First-principles data

[r²SCAN] Fe5Pt [Cmmm]: elastic modulus c44 = 40.8 GPa, elastic modulus c55 = 98.3 GPa, elastic modulus c66 = 116 GPa
[r2SCAN shifted to the HSE06 gap] Cs2 O12 Te3 Zr1 [R-3m]: static refractive index n(0) = 1.87, ε_inf = 3.49, refractive index at 589 nm = 1.90, long-wavelength refractive-index anisotropy = 0.045, birefringence at 589 nm = 0.051, Vd = 32
[r²SCAN] CaZn2Si2 [P4/nmm]: reflectance dip wavelength = 740 nm, reflectance at the local minimum of the reflection spectrum = 40 %
[r²SCAN] Ba2Pd6SnAs [R-3m]: elastic modulus c11 = 129 GPa, elastic modulus c12 = 64.2 GPa, elastic modulus c13 = 69.2 GPa, elastic modulus c33 = 105 GPa, elastic modulus c44 = 15.9 GPa, elastic modulus c14 = -9.0 GPa
[r²SCAN] Ca1 N4 Y2 Zr1 [P2/m]: g(EF) = 0.011 per eV per atom
[r2SCAN shifted to the HSE06 gap] ordered Rb0.75Na0.25Pb [Cmcm]: static refractive index n(0) = 3.82, ε_inf = 14.6, refractive index at 589 nm = 3.75, long-wavelength refractive-index anisotropy = 1.013, birefringence at 589 nm = 1.610, direct optical absorption onset E_onset at 1 μm⁻¹ = 0.86 eV
[r2SCAN+U] TmYCr2O8 [F222]: formation energy per atom = -2.8 eV/atom
[r²SCAN] Ho2Cu2In [P4/mbm]: orbital-resolved DOS at EF for Ho 5d (eV⁻¹ per Ho atom) = 1.13, orbital-resolved DOS at EF for Cu 3d (eV⁻¹ per Cu atom) = 0.096, orbital-resolved DOS at EF for In 5s (eV⁻¹ per In atom) = 0.022, orbital-resolved DOS at EF for In 5p (eV⁻¹ per In atom) = 0.53